## Si, defect pair of a substitutional Ga dopant and Cr at an interstitial site, charge +1, spin 2, about Cs symmetry, nucleus: Ga with 4 Si at 2.33 to 2.54 Å and 1 Cr at 2.46 Å, part of the defect, 2.46 Å from the atom with the most spin
HSE06 hybrid DFT results
atomic spin population (Voronoi partitioning): -0.033 electrons
net s-electron spin within the atom's projector augmented-wave sphere: -0.007 electrons
atomic p spin population ρ$_p$ (PAW sphere): -0.051 electrons
atomic d spin population ρ$_d$ (PAW sphere): 0.010 electrons

## loss of one H atom from adsorbed (CH3)2NNH2 to the Rh(111) surface, leaving CH3N(CH2)NH2* and H*, at a CO precoverage of 9.9 per nm², supercell area of 1.01 nm²
optB88-vdW//rev-vdW-DF2 results
remark: the same calculation in rev-vdW-DF2 missed its lab check on clean surfaces' barriers; the layer rearranges into a higher form than its reference, and a lower one may exist; any barrier to entering the layer is left out
TS energy vs. gas-phase reactant: -0.84 eV

## aqueous Si–N hydrolysis of the Si(NH$_2$)$_2$(OH)-NHSiH$_3$ cluster model of SiN_x with water as the attacking species, in water alone, 1 additional explicit solvent water, associative mechanism
ωB97M-V/SMD//B3LYP-D4 results
remark: this method missed its lab check; the change with temperature is unreliable; ωB97M-V's Si-N barriers are far below those from measured etch rates
activation free energy at 80 °C (largest rise from the reactants or any earlier minimum): 83.2 kJ mol⁻¹
log10 of the reaction rate per bond in 1/s from the Eyring equation for pure water at 80 °C: 0.6
activation free energy at 160 °C (largest rise from the reactants or any earlier minimum): 96.8 kJ mol⁻¹
log10 of the reaction rate per bond in 1/s from the Eyring equation for pure water at 160 °C: 1.3

## (0001) surface of β-Si$_3$N$_4$ bearing 6.0 NH$_2$ and 6.0 NH per square nanometer, band of the Si-N stretch of NH2 bonded to Hf and Si (mixed with the motion of the slab's own bonds; 5 modes per cell) at the reacting site before the step N-HfCl3* + N2H4 → N-HfCl2(NHNH2)* + HCl (earlier: HfCl4 binds at N-H and loses Cl as HCl), in-plane cell area of 1.5 nm²
rev-vdW-DF2 results
mean bond distance of the stretching bonds: 1.771 Å

## polar orthorhombic (Pca21) HfO2 with Lu on 6.25% of the cation sites and compensating vacancies on 1.56% of the O sites, (111) film at 0% biaxial strain, one quasi-random Hf30Lu2O63 cell
r²SCAN+rVV10 results
average transverse effective charge Z*$_T$ of Lu: 3.84 e
average transverse effective charge Z*$_T$ of Hf: 5.17 e
average transverse effective charge Z*$_T$ of O: -2.58 e

## clean AlAs(001) with a c(4×4)β surface reconstruction, reaction P2(g) → P2* (adsorption of a growth species), in-plane supercell area of 1.28 nm²
HSE06-D3(BJ)//r²SCAN+rVV10 results
remark: not checked against measurements; a bond of the slab itself opens
adsorption energy (negative if bound): -1.04 eV

## Ir(111) surface with a 1/4 ML (2×2) oxygen overlayer in fcc hollow sites, O atom (in C3CoNO4; bonded to C; O-C 1.17 Å) of reacted Co(CO)3(NO) (split into C2CoNO3 (on Ir) and CO (on Ir and O)), coverage 0.98 × 10¹⁴ cm⁻²
r²SCAN on r²SCAN+rVV10 geometries results
remark: other products may be lower
Bader atomic charge q(O) in the electronic ground state: -1.11 e
QTAIM charge of O in the presence of the core hole, including the hole's charge: -0.72 e
Bader electron gain ΔN of the adsorbate in response to core ionization (overestimates the transferred charge): 0.86

## OH-terminated amorphous SiO$_2$ (4.1 OH nm⁻²), intact adsorbed OH, coverage 0.69 × 10¹⁴ cm⁻²
r²SCAN on r²SCAN+rVV10 geometries results
remark: one small patch, and a learned potential made the glass; the surface is metastable, as it has a lower form; a bond of the surface opens
change in vacuum level on adsorption (after minus before): -0.08 eV